DFT results

In$_{2}$GaAlAs$_{4}$ [Pm], +2% biaxial strain in the (001) plane; GGA-PBE; maximum first-shell Ga–neighbour separation r$_{max}$ 2.585 Å; out-of-plane strain ε$_{⊥}$ for the (001) orientation -1.285 %